First-principles data

Within r2SCAN+rVV10, ZrO2:Y (Pca2₁, 6.25% cation-site substitution, 1.56% of O sites vacant for charge balance) ((001) film at 0% biaxial strain, one quasi-random Zr30Y2O63 cell) is found to have a mean BEC of Y of 3.99 e, a mean BEC of Zr of 5.34 e and a mean BEC of O of -2.67 e.